- Bi1 Ga1 O3 (#14), neutral oxygen-site vacancy (VO) (next to 2 Ga), 40-atom cell: r²SCAN calculated largest gap near E_F 2.369 eV, calculated electronic gap between occupied and empty levels 2.369 eV
- Ag1 Au3 Hg3 Mg2 (#8): GGA-PBEsol (remark: doubtful: the cell and its end members may not have kept one structure) excess enthalpy over a mechanical mixture of C2/m Mg2Au3Ag4 and C2/m Mg2Au3Hg4 -11.65 meV per atom
- Ge4 In1 Pt3 Sr2 (#115), neutral strontium-site vacancy (VSr), 30-atom cell, from the pure elements: HSE (remark: doubtful: it includes the strain energy of another functional's geometry) E_form 3.80 eV
- Ga1 Ti3(100) surface (#59), 9.2 Å film: HISS (remark: doubtful: it includes the strain energy of another functional's geometry) surface energy γ 2.22 J m⁻²
- Al4 Co3 Cu1(110) surface (#123), 10.0 Å film: GGA-PBEsol work function φ 4.89 eV
- Fe1 Pt1 Sn6 Sr2 (#38): GGA-PBEsol crystal density 7.615 g/cm³, average nearest-neighbor distance 2.692 Å, lattice parameter along the a axis 6.758 Å, unit-cell edge length b 6.728 Å, length of lattice vector c 10.92 Å, mean Fe–neighbor distance (5 nearest neighbors) 2.493 Å
- As2 Ba1 Cr1 Cu1(100) surface (#119), 8.1 Å film: WC D(E) averaged from about 0.2 eV below to about 0.2 eV above E_F 0.382 states/eV per atom, spin polarization around the Fermi energy 97.64 %, highest spin magnetic moment among all atomic sites 3.555 μB
- Ta3Nb5P8 (Cm): r²SCAN lattice parameter along the a axis 15.19 Å, unit-cell edge length b 3.333 Å, length of lattice vector c 11.90 Å
- Au1 O6 Sc3(100) surface (#2), 12.7 Å film: MACE-MPA-0 (machine-learned potential) surface energy γ 1.31 J m⁻²
- Cd4 La1 Mg2 Y1 (#123): vdW-DF-cx (remark: doubtful: it includes the strain energy of another functional's geometry) ΔH_f -0.34 eV atom⁻¹
- Au1 Mg4 Pd1 Pt2 (#166): EAM (force field) (remark: without LO-TO splitting) maximum zone-center phonon frequency (no LO-TO splitting) 302 cm-1
- CsVN2 (Fd-3m), Zr substituting for V, 1 in 8: DSH (remark: doubtful) net spin magnetisation per cell 1 μB
- Cu2 In1 Mg1 (#225): r²SCAN calculated band gap 0.00 eV
- In6 S3 Se2 Te1 (#8), 2D sheet, 1 layer: r2SCAN+D3(BJ) ΔH_f -0.60 eV atom⁻¹
- Ba1 Cr1 S2(100) surface (#129), 4.5 Å film: GGA-PBEsol net magnetic moment μ 1.00 μB/atom
- Ag8 As1(100) surface (#139), 17.3 Å film: GGA-PBEsol calculated band gap 0.00 eV